Simulation summary

PuSi2 (space group Cmmm) by PET-OMat-S (machine-learned potential) -> G_VRH 54.80 GPa, polycrystalline Young's modulus (Hill) 133.8 GPa, highest Gamma-point phonon wavenumber of the calculated cell 444.6 1/cm, Hill-averaged Poisson ratio 0.221, polycrystalline longitudinal elastic wave velocity vl 4.120 km/s, transverse wave speed cT in a polycrystalline solid 2.466 km/s
Li2CdSTe (space group #156) by PET-OMat-S (machine-learned potential) -> G_VRH 10.77 GPa, polycrystalline Young's modulus (Hill) 28.85 GPa, elastic stiffness c11 51.23 GPa, elastic stiffness c12 28.75 GPa, elastic stiffness c13 15.76 GPa, elastic stiffness c33 48.17 GPa
BeZnSi2As4 (space group P1) by MACE-MPA-0 (machine-learned potential) -> G_VRH 37.10 GPa, polycrystalline Young's modulus (Hill) 95.51 GPa, highest Gamma-point phonon wavenumber of the calculated cell 477.2 1/cm, relative energy E_rel (reference: I-4 ordering) -0.678 meV/atom, Hill-averaged Poisson ratio 0.287, polycrystalline longitudinal elastic wave velocity vl 5.387 km/s
CoNiGeSi (space group #6) by MACE-MPA-0 (machine-learned potential) -> G_VRH 75.66 GPa, polycrystalline Young's modulus (Hill) 196.7 GPa, Hill-averaged Poisson ratio 0.300, polycrystalline longitudinal elastic wave velocity vl 6.062 km/s, transverse wave speed cT in a polycrystalline solid 3.241 km/s, θD^el 463.4 K